With HSE12, we obtain for TiTaNiAl5 (space group P4/mmm) a calculated band gap of 0.00 eV.